First-principles data

crystal; space group; system; method; remark; Co impurity formation energy, referenced to bulk Co and bulk W [eV]
hexagonal tungsten carbide (WC); P6̄m2, No. 187; Co_W center; optB86b-vdW on r2SCAN geometries; not checked against measurements; 2.69